First-principles data

When a nanosheet of VTe2 is calculated with HSE06 hybrid DFT, the magnetic moment is 0.33 μ_B/atom.

When AgCrSiO4 (Pnma, orthorhombic) is calculated with PBE+U, the magnetic moment is 0.43 μ_B/atom.